Calculations on a MoS2 multilayer of 6 layers in the AbA BcB CaC BcB AbA BcB stacking order (sites lettered from the bottom, anions in capitals) with rev-vdW-DF2 with spin-orbit coupling (remark: not checked against measurements) yield a fraction of the VBM state localized on layer 6 from the bottom of 1 %, an E_CBM(0.56 Γ→K) − E_vac (top side) of -4.616 eV, a proportion of the conduction-band-edge state localised in layer 1 from the bottom of 5 %, a proportion of the conduction-band-edge state localised in layer 2 from the bottom of 10 %, a proportion of the conduction-band-edge state localised in layer 3 from the bottom of 14 % and a proportion of the conduction-band-edge state localised in layer 4 from the bottom of 26 %.